DFT results

When an indium dopant on a gallium site (InGa) (site 1 of 3) in tetragonal Au1 Ga4 Pd3 Sr2 (#115) (1 out of 16) is calculated with r²SCAN, the density of states within about 0.4 eV of the Fermi energy is 0.472 states/eV per atom.

When TiVMo6 (P4/mmm) is calculated with rev-vdW-DF2, the density of states within about 0.4 eV of the Fermi energy is 0.652 states/eV per atom.

When a zinc dopant on a cobalt site (ZnCo) (site 1 of 7) in trigonal Co7 Ni3 Pd4 (#156) (Zn doping level: 14.3%) is calculated with DFT-LDA, the density of states within about 0.4 eV of the Fermi energy is 1.214 states/eV per atom, the DOS spin polarization near EF is -60.10 %, the net magnetic moment of the simulation cell (spin only) is 13.32 Bohr magnetons and the maximum site-projected spin moment is 1.862 Bohr magnetons.

When an indium dopant on a zinc site (InZn) (next to 8 Ni) in trigonal Ni3 Zn2 Zr1 (#164) (In doping level: 25%) is calculated with r2SCAN+rVV10, the density of states within about 0.4 eV of the Fermi energy is 0.600 states/eV per atom.

When an indium dopant on a silver site (InAg) in tetragonal Ag1 Cu6 (#139) (1 out of 5) is calculated with HSE, the density of states within about 0.4 eV of the Fermi energy is 0.235 states/eV per atom.

When a neutral silver-site vacancy (VAg) (next to 2 Ag, 3 Al and 7 Zn) in monoclinic Ag3 Al2 Zn4 (#12) (36-site supercell) is calculated with r²SCAN, the density of states within about 0.4 eV of the Fermi energy is 0.299 states/eV per atom.

We ran mTASK on a tellurium dopant on an arsenic site (TeAs) in monoclinic Al3 As1 In1 N3 (#6) (1 out of 4) and found that its density of states within about 0.4 eV of the Fermi energy is 0.079 states/eV per atom.

We ran GGA-PBEsol on an aluminum dopant on a gallium site (AlGa) in hexagonal Ga1 Hf5 Sb3 (#193) (1 out of 4) and found that its density of states within about 0.4 eV of the Fermi energy is 0.418 states/eV per atom.